DFT (LDA) predicts that fluorite-type CoSi₂ (space group Fm3̄m) has a mean density of states in a window of roughly ±0.4 eV centred on EF of 0.342 states/eV per atom.
HSE03 predicts that Cu₂GaInO₁₆W₄ (space group C2) has a calculated energy gap of 1.40 eV.
WC predicts that CrO₄Ti (space group Cmmm) has a calculated energy gap of 0.00 eV.
PET-OMAD-S (machine-learned potential) gives a neutral Zn antisite on the Hg site in Hg₂Te₃Zn (space group C2) (relative to the pure elements, supercell of 24 atoms) a formation energy E_f of -0.22 eV.
DFT-PBE gives AuPdSn₈ (space group C222) a formation energy from the elements of -0.12 eV atom⁻¹.
PBE+D3(BJ) predicts that AuCuSn₂ (space group Imm2) has a mean density of states in a window of roughly ±0.2 eV centred on EF of 0.308 states/eV per atom.
DFT-PBEsol gives a neutral In vacancy in Cu₂GaInTe₄ (space group I4̄) (simulation box of 32 atoms) an average outward breathing displacement of the defect's nearest neighbours of -0.279 Å and a maximum host-atom displacement Δr_max of 0.284 Å.
DFT-PBE gives substitutional Ti on the Nb site in delta′-NNb (25% Ti-doped) a mean density of states in a window of roughly ±0.4 eV centred on EF of 0.321 states/eV per atom.